| compound | functional | result |
|---|---|---|
| Ga₃InAs₄ deformed to +1.1% strain | VASP (HSE06, coarse mesh) | log10 of the direct electron Auger coefficient Cn -30.35 cm⁶/s; log10(direct Auger coefficient Cp) -28.20 cm⁶/s; min(ΔEΓX, ΔEΓL) 0.576 eV |
| Ga₃InAs₃Sb deformed to −2% strain | VASP (HSE06, coarse mesh) | log10 of the direct electron Auger coefficient Cn -29.21 cm⁶/s; log10(direct Auger coefficient Cp) -28.20 cm⁶/s; min(ΔEΓX, ΔEΓL) 0.369 eV |
| Ga₂In₂As₃P deformed to +0.5% strain | VASP (mBJ) | log10 of the direct electron Auger coefficient Cn -29.30 cm⁶/s; min(ΔEΓX, ΔEΓL) 0.420 eV |
| In4AsP3 at +1.75% strain | golden rule with model ε(q) on k·p from HSE with spin-orbit coupling, exact exchange interpolated by composition | log10 of the direct electron Auger coefficient Cn -29.70 cm⁶/s |
| In₄P₃Sb deformed to −2% strain | VASP (mBJ) | log10 of the direct electron Auger coefficient Cn -30.37 cm⁶/s; log10(direct Auger coefficient Cp) -28.30 cm⁶/s; min(ΔEΓX, ΔEΓL) 0.694 eV |
| In2AsP at −1% strain | golden rule with model ε(q) on k·p from HSE with spin-orbit coupling, exact exchange interpolated by composition | log10 of the direct electron Auger coefficient Cn -30.03 cm⁶/s |